{"formula": "rock-salt tin(II) telluride", "sg": "Fm-3m", "case": "(110) surface plane", "xc": "r²SCAN+rVV10", "E_surf [J/m^2]": 0.41}
{"formula": "CsAlSeS", "sg": "P2_1/c", "case": "(130) surface plane", "xc": "r²SCAN", "E_surf [J/m^2]": 0.18}
{"formula": "wurtzite AlP", "sg": "P63mc", "case": "(10-10) surface", "xc": "r²SCAN+rVV10", "E_surf [J/m^2]": 1.04}
{"formula": "Mg3HgCd2Sb12", "sg": "C2", "case": "(71-1) surface", "xc": "r²SCAN+rVV10", "E_surf [J/m^2]": 0.52}
{"formula": "(As2)(As4S4)", "sg": "P-4m2", "case": "(001) surface plane", "xc": "r²SCAN+rVV10", "E_surf [J/m^2]": 0.11}
{"formula": "Ga3GeSbAs2", "sg": "Imm2", "case": "(100) surface", "xc": "r²SCAN", "E_surf [J/m^2]": 0.72}
{"formula": "cadmium nickel oxide (Cd2NiO4)", "sg": "C2/m", "case": "(31-1) surface plane, spin-restricted", "xc": "r²SCAN+U", "remark": "may be polar", "E_surf [J/m^2]": 1.28}
{"formula": "hydrogen fluoride (HF)", "sg": "Cmc2_1", "case": "(110) surface plane", "xc": "r²SCAN+rVV10", "E_surf [J/m^2]": 0.12}
{"formula": "bismuth tantalum telluride (Bi2Ta3Te5)", "sg": "I-43m", "case": "(100) surface plane", "xc": "r²SCAN+rVV10", "E_surf [J/m^2]": 1.17}
{"formula": "intermetallic Fe2Pd", "sg": "I4/mmm", "case": "(110) surface plane", "xc": "r²SCAN", "E_surf [J/m^2]": 1.91}
{"formula": "CuBe2BS4", "sg": "I-4", "case": "(110) surface plane", "xc": "r²SCAN+rVV10", "E_surf [J/m^2]": 1.25}
{"formula": "Ag6TeO12", "sg": "R-3", "case": "(2-1-13) surface plane", "xc": "r²SCAN", "remark": "may be polar", "E_surf [J/m^2]": 0.52}
{"formula": "intermetallic HfZnAl2", "sg": "P4/mmm", "case": "(212) surface plane", "xc": "r²SCAN", "E_surf [J/m^2]": 1.82}
{"formula": "Ag2CuTaS4", "sg": "Pmn21", "case": "(010) surface", "xc": "r²SCAN+rVV10", "E_surf [J/m^2]": 0.32}
{"formula": "lithium metavanadate (LiVO3)", "sg": "R3c", "case": "(11-20) surface plane", "xc": "GGA-PBEsol", "E_surf [J/m^2]": 0.78}
{"formula": "SnSb2", "sg": "Cmmm", "case": "(510) surface", "xc": "r²SCAN+rVV10", "E_surf [J/m^2]": 0.53}
{"formula": "Li2Ni3Co3TiO9", "sg": "P31m", "case": "(11-22) surface plane", "xc": "r²SCAN", "E_surf [J/m^2]": 0.97}
{"formula": "barium mercury tin phosphide (BaHgSnP2)", "sg": "Cc", "case": "(021) surface plane", "xc": "r²SCAN", "remark": "may be polar", "E_surf [J/m^2]": 0.58}
{"formula": "palladium hydride (Pd2H3)", "sg": "Fdd2", "case": "(311) surface plane", "xc": "r²SCAN", "remark": "perhaps lowered by a distortion", "E_surf [J/m^2]": 0.43}
{"formula": "intermetallic Co4Zn9", "sg": "I-43m", "case": "(100) surface plane", "xc": "r²SCAN", "E_surf [J/m^2]": 1.61}
{"formula": "manganese gallium aluminum silicide (Mn2GaAlSi2)", "sg": "P4mm", "case": "(110) surface plane, spin-restricted", "xc": "r²SCAN", "E_surf [J/m^2]": 2.03}
{"formula": "HfTiN2", "sg": "P63/mmc", "case": "(20-21) surface", "xc": "r²SCAN", "E_surf [J/m^2]": 2.19}
{"formula": "cesium rubidium zirconium telluride (CsRbZrTe3)", "sg": "Pbcm", "case": "(211) surface plane", "xc": "r²SCAN", "remark": "perhaps lowered by a distortion", "E_surf [J/m^2]": 0.19}
{"formula": "γ-lithium thiophosphate", "case": "(010) surface plane", "xc": "r²SCAN+rVV10", "E_surf [J/m^2]": 0.36}